DFT results

PET-OMat-S (machine-learned potential) gives LaCoNb2O7Br in P4/mmm (-1.5% biaxial strain in the (001) plane) a strain energy per atom of 4.145 meV per atom and a ⟨σ$_{∥}$⟩ (tension positive) of -2.841 GPa. GFN1-xTB (tight binding) gives Al$_{2}$B$_{6}$N$_{5}$P$_{3}$ in P3m1, no. 156 (-2% [1$\bar{1}$00] uniaxial strain) a strain energy per atom of 3.662 meV per atom and a uniaxial tensile stress (negative in compression) of -6.356 GPa.